First-principles data

- bond-breaking step that turns adsorbed CH3C(CH)NCCH into adsorbed CH3C(C)NCCH plus hydrogen adatom on Co/Si-terminated CoSi(100): harmonic transition-state theory on RPBE//rev-vdW-DF2 log10 of the forward rate constant in s⁻¹ (200 °C) -1.1, log10 of the forward rate constant in s⁻¹ (300 °C) 1.4, log10 of the forward rate constant in s⁻¹ (400 °C) 3.2, log10 of the backward rate constant in s⁻¹ (300 °C, per site at unit coverages) 8.1
- a-InGaZnO4 (6.9 OH/nm²), surface O atom (bonded to H and In, and to Mg of the adsorbate; 0.1 Å above the adsorbate-free surface's top heavy atom) beside the adsorbed product of the step O-Mg(C5H5)* + H2O → O-Mg(OH)* + CpH (earlier: MgCp2 binds at O-H and loses Cp as CpH), surface coverage 0.86 nm⁻²: r²SCAN+rVV10 (remark: one small patch, and a learned potential made the glass; the surface is metastable, as it has a lower form; the product may have lower forms) bond length O-H 0.96 Å, bond length O-In 2.22 Å, bond length O-Mg (to the adsorbate) 2.00 Å